Calculated properties

Q: What does HISS give for ordered Ge0.8Sn0.1Si0.1 (Cm) (remark: doubtful: it includes the strain energy of another functional's geometry)?
A: The mixing energy relative to Ge4Si and Ge4Sn in the C2/m structure is 8.840 meV per atom.